crystal; symmetry; case; method; remark; result
Mo₃Al; No. 223; vacancy-mediated lithium diffusion, at a Mo lattice site with a paired Mo vacancy, rich limits bounded by the pure elements or by spontaneously forming vacancies, no competing compounds included; r2SCAN meta-GGA; "this method missed its lab check; an upper bound; diffusion in real samples may be far faster"; "activation energy of diffusion with equilibrium vacancies (Mo-rich) 6.02 eV; activation energy of diffusion with equilibrium vacancies (Al-rich) 5.67 eV"
ScAl; Pm-3m; K migration by the vacancy mechanism, on Al's site, paired with a vacancy of Al, rich limits set by the pure elements or spontaneous vacancies, ignoring other compounds; optB86b-vdW on r2SCAN geometries; "the same calculation in r2SCAN missed its lab check; the whole cell distorts, so it may depend on the cell's size; diffusion in real samples may be far faster"; "activation energy of diffusion with equilibrium vacancies (Sc-rich) 2.61 eV; activation energy of diffusion with equilibrium vacancies (Al-rich) 3.56 eV"
moly disilicide; No. 139; vacancy-mediated calcium diffusion, at a Si lattice site with a paired Si vacancy, rich limits bounded by the pure elements or by spontaneously forming vacancies, no competing compounds included; RPBE on r2SCAN geometries; "the same calculation in r2SCAN missed its lab check; may not be converged with the cell's size; diffusion in real samples may be far faster"; "activation energy of diffusion with equilibrium vacancies (Mo-rich) 1.79 eV; activation energy of diffusion with equilibrium vacancies (Si-rich) 2.48 eV"
tantalum(III) nitride; No. 189; vacancy-mediated cobalt diffusion, at a Ta lattice site with a paired Ta vacancy, rich limits bounded by the pure elements or by spontaneously forming vacancies, no competing compounds included; RPBE on r2SCAN geometries; "the same calculation in r2SCAN missed its lab check; may not be converged with the cell's size; a lower path may be missing; diffusion in real samples may be far faster"; "activation energy of diffusion with equilibrium vacancies (Ta-rich) 5.47 eV; activation energy of diffusion with equilibrium vacancies (N-rich) 3.50 eV"
Ag; Fm-3m; K migration by the vacancy mechanism, on Ag's site, paired with a vacancy of Ag; RPBE on r2SCAN geometries; the same calculation in r2SCAN missed its lab check on differences between solutes; "activation energy of diffusion with equilibrium vacancies 0.80 eV; activation energy of diffusion at a fixed vacancy concentration 0.17 eV"
molybdenum monophosphide; No. 187; vacancy-mediated iridium diffusion, at a P lattice site with a paired P vacancy, rich limits bounded by the pure elements or by spontaneously forming vacancies, no competing compounds included; RPBE on r2SCAN geometries; "the same calculation in r2SCAN missed its lab check; an upper bound; diffusion in real samples may be far faster"; "activation energy of diffusion with equilibrium vacancies (Mo-rich) 2.85 eV; activation energy of diffusion with equilibrium vacancies (P-rich) 4.11 eV"
tungsten hemicarbide; No. 162; vacancy-mediated iron diffusion, at a W lattice site with a paired W vacancy, rich limits bounded by the pure elements or by spontaneously forming vacancies, no competing compounds included; PBEsol on r2SCAN geometries; "the same calculation in r2SCAN missed its lab check; diffusion in real samples may be far faster"; "activation energy of diffusion with equilibrium vacancies (W-rich) 4.36 eV; activation energy of diffusion with equilibrium vacancies (C-rich) 4.25 eV"
Ti₂AlC; No. 194; vacancy-mediated chromium diffusion, on the Al sublattice, in a pair with one Al vacancy; optB86b-vdW on r2SCAN geometries; "the same calculation in r2SCAN missed its lab check; diffusion in real samples may be far faster"; activation energy of diffusion with equilibrium vacancies (against bulk Al) 3.73 eV
nickel monoaluminide; No. 221; vacancy-mediated iridium diffusion, Ir_Al + V_Al start, lowest-energy pair with Ir on the Ni site, rich limits from the elemental phases or spontaneous vacancy formation, competing phases ignored; RPBE on r2SCAN geometries; "the same calculation in r2SCAN missed its lab check; a lower, disordered structure isn't counted; an upper bound; diffusion in real samples may be far faster"; "activation energy of diffusion with equilibrium vacancies (Ni-rich) 2.43 eV; activation energy of diffusion with equilibrium vacancies (Al-rich) 3.47 eV"
HfC; Fm-3m; Rh migration by the vacancy mechanism, on C's site, paired with a vacancy of C, rich limits set by the pure elements or spontaneous vacancies, ignoring other compounds; PBEsol on r2SCAN geometries; "the same calculation in r2SCAN missed its lab check; diffusion in real samples may be far faster"; "activation energy of diffusion with equilibrium vacancies (Hf-rich) 2.70 eV; activation energy of diffusion with equilibrium vacancies (C-rich) 3.92 eV"
divanadium nitride; No. 162; vacancy-mediated zirconium diffusion, substitutional on the V site, paired with a V vacancy, chemical potentials limited by the elemental phases or spontaneous vacancy formation, competing compounds neglected; RPBE on r2SCAN geometries; "the same calculation in r2SCAN missed its lab check; diffusion in real samples may be far faster"; "activation energy of diffusion with equilibrium vacancies (V-rich) 4.74 eV; activation energy of diffusion with equilibrium vacancies (N-rich) 3.47 eV"
dinickel silicide; No. 62; vacancy-mediated copper diffusion, at a Ni lattice site with a paired Ni vacancy, cell axes ordered b < a < c, rich limits bounded by the pure elements or by spontaneously forming vacancies, no competing compounds included; r2SCAN meta-GGA; "this method missed its lab check; diffusion in real samples may be far faster"; "activation energy of diffusion with equilibrium vacancies (Ni-rich) 2.29 eV; activation energy of diffusion with equilibrium vacancies (Si-rich) 1.50 eV"
tungsten monocarbide; No. 187; vacancy-mediated platinum diffusion, at a C lattice site with a paired C vacancy, rich limits bounded by the pure elements or by spontaneously forming vacancies, no competing compounds included; r2SCAN meta-GGA; "this method missed its lab check; an upper bound; diffusion in real samples may be far faster"; "activation energy of diffusion with equilibrium vacancies (W-rich) 5.24 eV; activation energy of diffusion with equilibrium vacancies (C-rich) 5.70 eV"
nickel disilicide; No. 225; vacancy-mediated indium diffusion, at a Si lattice site with a paired Si vacancy, rich limits bounded by the pure elements or by spontaneously forming vacancies, no competing compounds included; r2SCAN meta-GGA; "this method missed its lab check; an upper bound; diffusion in real samples may be far faster"; "activation energy of diffusion with equilibrium vacancies (Ni-rich) 1.20 eV; activation energy of diffusion with equilibrium vacancies (Si-rich) 1.36 eV"
zirconium; No. 194; vacancy-mediated scandium diffusion, on the Zr sublattice, in a pair with one Zr vacancy; r2SCAN meta-GGA; this method missed its lab check on differences between solutes; "activation energy of diffusion with equilibrium vacancies 3.05 eV; activation energy of diffusion at a fixed vacancy concentration 0.76 eV"
Ti2AlN; P63/mmc; Au migration by the vacancy mechanism, on Al's site, paired with a vacancy of Al; PBEsol on r2SCAN geometries; "the same calculation in r2SCAN missed its lab check; diffusion in real samples may be far faster"; activation energy of diffusion with equilibrium vacancies (against bulk Al) 3.94 eV
rhenium; No. 194; vacancy-mediated palladium diffusion, on the Re sublattice, in a pair with one Re vacancy; RPBE on r2SCAN geometries; the same calculation in r2SCAN missed its lab check on differences between solutes; "activation energy of diffusion with equilibrium vacancies 4.73 eV; activation energy of diffusion at a fixed vacancy concentration 1.60 eV"
gold dialuminide; No. 225; vacancy-mediated tin diffusion, at an Al lattice site with a paired Al vacancy, rich limits bounded by the pure elements or by spontaneously forming vacancies, no competing compounds included; RPBE on r2SCAN geometries; "the same calculation in r2SCAN missed its lab check; diffusion in real samples may be far faster"; "activation energy of diffusion with equilibrium vacancies (Au-rich) 1.39 eV; activation energy of diffusion with equilibrium vacancies (Al-rich) 2.01 eV"
RuTi; No. 221; vacancy-mediated silver diffusion, at a Ti lattice site with a paired Ti vacancy, rich limits bounded by the pure elements or by spontaneously forming vacancies, no competing compounds included; optB86b-vdW on r2SCAN geometries; "the same calculation in r2SCAN missed its lab check; may not be converged with the cell's size; an upper bound; diffusion in real samples may be far faster"; "activation energy of diffusion with equilibrium vacancies (Ru-rich) 4.89 eV; activation energy of diffusion with equilibrium vacancies (Ti-rich) 6.42 eV"
TiAlN₂; No. 141; vacancy-mediated iron diffusion, ordered alloy, substitutional on the N site, paired with a N vacancy; RPBE on r2SCAN geometries; "the same calculation in r2SCAN missed its lab check; a lower path may be missing; diffusion in real samples may be far faster"; activation energy of diffusion with equilibrium vacancies (against N2) 5.15 eV
tantalum disilicide; No. 180; vacancy-mediated niobium diffusion, at a Ta lattice site with a paired Ta vacancy, rich limits bounded by the pure elements or by spontaneously forming vacancies, no competing compounds included; optB86b-vdW on r2SCAN geometries; "the same calculation in r2SCAN missed its lab check; an upper bound; diffusion in real samples may be far faster"; "activation energy of diffusion with equilibrium vacancies (Ta-rich) 8.46 eV; activation energy of diffusion with equilibrium vacancies (Si-rich) 7.10 eV"
iridium monosilicide; No. 62; vacancy-mediated cobalt diffusion, at an Ir lattice site with a paired Ir vacancy, cell axes ordered b < a < c, rich limits bounded by the pure elements or by spontaneously forming vacancies, no competing compounds included; optB86b-vdW on r2SCAN geometries; "the same calculation in r2SCAN missed its lab check; diffusion in real samples may be far faster"; "activation energy of diffusion with equilibrium vacancies (Ir-rich) 4.19 eV; activation energy of diffusion with equilibrium vacancies (Si-rich) 2.89 eV"
tantalum heminitride; No. 162; vacancy-mediated lanthanum diffusion, at a Ta lattice site with a paired Ta vacancy, rich limits bounded by the pure elements or by spontaneously forming vacancies, no competing compounds included; optB86b-vdW on r2SCAN geometries; "the same calculation in r2SCAN missed its lab check; diffusion in real samples may be far faster"; "activation energy of diffusion with equilibrium vacancies (Ta-rich) 5.92 eV; activation energy of diffusion with equilibrium vacancies (N-rich) 4.37 eV"
iridium; No. 225; vacancy-mediated yttrium diffusion, on the Ir sublattice, in a pair with one Ir vacancy; r2SCAN meta-GGA; this method missed its lab check on differences between solutes; "activation energy of diffusion with equilibrium vacancies 3.69 eV; activation energy of diffusion at a fixed vacancy concentration 2.03 eV"